First-principles data

[r²SCAN+rVV10] Si(100)-(2×1), with one H on each dimer atom, after replacing 0.8 H per nm² by Br, 1.18 nm² cell (remark: from a provisional projection): bond-averaged Br-Si ICOHP for added Br atoms with Si coordination number 1 = -6.10 eV, mean BO(Br–Si) by ICOBI, added Br bonded to 1 Si = 0.89
[r²SCAN+rVV10] (0001) surface of β-Si3N4 bearing 6.0 NH2 and 6.0 NH per nm², after 6.0 NH2 per nm² were replaced by Br, 1.50 nm² slab cell (remark: from a provisional projection): bond-averaged Br-Si ICOHP for added Br atoms with Si coordination number 1 = -6.61 eV, mean BO(Br–Si) by ICOBI, added Br bonded to 1 Si = 0.87